{"compound": "Ga2AlP3", "space_group": "#21", "system": "-3% isotropic strain within the (010) plane", "method": "PET-OMAD-S (machine-learned potential)", "volume [Å³ per atom]": 19.6}
{"compound": "Sr3CaF8", "space_group": "#221", "method": "DFT (PBE)", "density [g/cm³]": 3.929, "mean distance to the nearest neighbour [Å]": 2.460, "lattice constant a [Å]": 5.772, "mean distance from the Ca site to its 8 nearest neighbours [Å]": 2.440}
{"compound": "In2SbAs", "space_group": "#115", "system": "at 4 GPa", "method": "DFT (PBE)", "lattice constant a [Å]": 4.418, "lattice constant c [Å]": 6.245, "density [g/cm³]": 5.806, "mean distance to the nearest neighbour [Å]": 2.676, "mean distance from the Sb site to its 4 nearest neighbours [Å]": 2.768}
{"compound": "tetragonal strontium titanium oxide", "system": "-2% isotropic strain within the (001) plane", "method": "DFT (PBE)", "lowest optical phonon at the zone centre (negative if imaginary) [cm⁻¹]": -176.3}
{"compound": "KScTi2O6", "space_group": "#38", "system": "in the unit cell of KScSn2O6", "method": "DFT (PBEsol)", "calculated smallest direct gap [eV]": 2.879}
{"compound": "HgMn4V3O12", "space_group": "#148", "method": "DFT (r2SCAN)", "largest spin moment on one atom [μB]": 4.370}
{"compound": "AsMn2SbO6", "space_group": "#160", "system": "+3% isotropic strain within the (0001) plane", "method": "DFT (PBE)", "lattice constant a [Å]": 5.759, "lattice constant c [Å]": 14.31, "density [g/cm³]": 4.878, "mean distance to the nearest neighbour [Å]": 1.948, "shortest distance from As to its first shell of neighbours [Å]": 1.872, "longest distance from As to its first shell of neighbours [Å]": 1.872}
{"compound": "ScGa2AlO6", "space_group": "#146", "method": "DFT-LDA", "calculated band gap [eV]": 3.98}
{"compound": "AgCu2Sn", "space_group": "#38", "system": "+0.75% isotropic strain within the (100) plane", "method": "PW91", "density of states within about 0.2 eV of the Fermi level [states/eV per atom]": 0.257}
{"compound": "SnScSbTe4", "system": "2D sheet", "method": "DFT (r2SCAN)", "calculated band gap [eV]": 0.68}
{"compound": "ZrV3Si2Ge2", "space_group": "Pm", "system": "on the lattice of ZrTi3Si2Ge2", "method": "revPBE", "density of states within about 0.2 eV of the Fermi level [states/eV per atom]": 0.964, "spin polarisation near the Fermi level [%]": 35.64, "largest spin moment on one atom [μB]": 1.425}
{"compound": "Zr3Ta3Pb4", "space_group": "#38", "method": "PET-OMat-S (machine-learned potential)", "remark": "without LO-TO splitting", "top optical phonon [cm⁻¹]": 198}
{"compound": "BaSrRu2O6", "space_group": "#225", "method": "LDA (VWN)", "net moment [μB per atom]": 0.20}
{"compound": "AlBN2", "space_group": "#160", "method": "SCAN", "remark": "doubtful", "hole mass (harmonic mean over directions) [m_e]": 0.676}
{"compound": "PbNiCo2O4", "space_group": "P2/m", "method": "PET-MAD-S 1.6 (machine-learned potential)", "shear modulus (Hill average) [GPa]": 82.84, "Young's modulus (Hill average) [GPa]": 217.0}
{"compound": "Hf2ZrV", "space_group": "Imm2", "system": "+0.5% biaxial strain in the (001) plane", "method": "DFT (PBE)", "longest distance from Hf to its first shell of neighbours [Å]": 3.526, "strain normal to the (001) plane [%]": -0.644}